First-principles data

monoclinic Pd7In3 (#12), (010) surface plane, 8.2 Å film
functional: PBEsol
theoretical band gap: 0.00 eV

tetragonal Ba3Ti2O6 (#139), (101) surface plane, 11.7 Å film
functional: HSEsol
theoretical band gap: 0.00 eV

Sc4NbCo5 (P4/mmm), (101) surface, 12.1 Å film
functional: HISS
theoretical band gap: 0.00 eV

YScZnIn (F-43m), (110) surface, 10.0 Å film
functional: r2SCAN+rVV10
theoretical band gap: 0.00 eV